DFT results

With r²SCAN with semicore states, we obtain for an In atom (bonded to 5 O at 2.06 to 2.35 Å) in amorphous InGaZnO4 (cooled at 270 K/ps) (defect-free, quenched sample 4) (remark: such values missed their lab check, which had only other elements; a learned potential made the glass) a ¹¹⁵In quadrupolar coupling constant C_Q of 271 MHz.